{"compound": "RbNaO", "space_group": "P4/nmm", "method": "HSE06 hybrid DFT", "computed band gap [eV]": 3.68}
{"compound": "hexagonal RbCuCl3 (rubidium copper chloride)", "space_group": "P6_3/mmc", "method": "HSE06 hybrid DFT", "computed band gap [eV]": 1.91}